compound	symmetry	case	method	remark	density of states within about 0.4 eV of the Fermi energy [states/eV per atom]
NaAgAuAs	#12	2 + 2 superlattice	DFT-PBE	doubtful	0.137
PdPb4	#68	-	DFT-PBEsol	-	0.497
fcc calcium	#225	-	DFT-PBE	-	1.189
rock salt titanium mononitride	#225	-	DFT-PBE	-	0.423